Computed values

rev-vdW-DF2 run on hexagonal MoTe4W (space group No. 187), iodine dopant on a tellurium site (next to 3 W), 1 in 16 finished: unit cell dimension a = 3.531 Å, unit-cell edge length c = 14.06 Å, mean dopant-site bond length (CN = 3) = 2.779 Å, per-atom volume change ΔV/V0 = -0.437 %
DFT-r2SCAN run on hexagonal CsHgSb (space group No. 194), tin dopant on an antimony site, 25% Sn (remark: doubtful: the moment doesn't fit the electron count, so bands are partly filled on this k-mesh) finished: M_tot per cell = 0.554 μ_B, highest spin magnetic moment among all atomic sites = 0.180 μ_B
revPBE run on Ta9Co2S6 (space group P-62m) finished: volume = 18.3 A^3/atom
DFT-PBEsol run on CuSn, thin (10-10)-oriented layer, about 7 Å thick, with Au for the outermost Sn finished: WF = 4.90 eV
DFT-PBEsol run on ThSiO4 (space group I41/amd), neutral O vacancy, 36-atom cell finished: calculated largest energy gap near the Fermi level = 2.851 eV, calculated HOMO-LUMO gap = 2.851 eV
DFT-PBEsol run on cubic PdPtSi (space group No. 216), (110) slab, 4.1 Å film (remark: doubtful: it includes the strain energy of another functional's geometry) finished: γ_surf = 1.60 J/m^2
PBE+D3 run on tetragonal BrClCs2 (space group No. 123) finished: volume = 49.0 A^3/atom
DFT (LDA) run on ε-indium monoselenide, free-standing 2D crystal, 2 layers finished: cleavage energy = 0.16 J/m^2
HSE06@PBE run on Cd2ZnCl6 (space group C2/m), sheet, 1 layer finished: EA = 3.50 eV
DFT-PBE run on CSSiZn, free-standing 2D crystal (remark: doubtful) finished: WF = 3.99 eV
DFT-PBE run on α-CTa2 (space group P-3m1), neutral C vacancy, 27-atom cell finished: mean density of states in a window of roughly ±0.4 eV centred on EF = 0.463 states/eV per atom
DFT (LDA) run on Ni2GeSi (space group Pmc21), (010) surface, 5.7 Å film (remark: doubtful: it includes the strain energy of another functional's geometry) finished: γ_surf = 2.40 J/m^2